interstitial H near the interface of amorphous SiO2 on amorphous InGaZnO4 (model 2), 0.9 Å into the amorphous SiO2 from interface 2, bonded to 1 O at charge +1, bonded to 1 Zn at charge -1 by HSE06 hybrid DFT (remark: one site in one model; a metastable level; this method missed its lab check) => vertical transition level relative to the a-InGaZnO₄ valence band maximum, q = 0 → -1 3.17 eV, Franck-Condon relaxation energy in charge state -1 after the vertical transition from 0 1.57 eV, vertical transition level relative to the a-InGaZnO₄ valence band maximum, q = -1 → 0 0.42 eV, Franck-Condon relaxation energy in charge state 0 after the vertical transition from -1 1.18 eV, configuration coordinate displacement ΔQ for the 0/-1 transition 4.9 amu^½ Å
O vacancy in the vicinity of the a-InGaZnO₄/a-Al₂O₃ interface, 6.6 Å from interface 2 in a-InGaZnO₄, coordinated by 2 Ga, 1 In and 1 Zn by HSE06 hybrid DFT (remark: one site in one model; a metastable level; the glass itself may hold the carrier; includes a wider rearrangement of the stack; not converged with the cell's size; this method missed its lab check; includes rebonding) => vertical transition level relative to the a-InGaZnO₄ valence band maximum, q = +1 → 0 3.09 eV, Franck-Condon relaxation energy in charge state 0 after the vertical transition from +1 0.83 eV, vertical transition level relative to the a-InGaZnO₄ valence band maximum, q = 0 → +1 1.06 eV, Franck-Condon relaxation energy in charge state +1 after the vertical transition from 0 1.19 eV, configuration coordinate displacement ΔQ for the +1/0 transition 9.2 amu^½ Å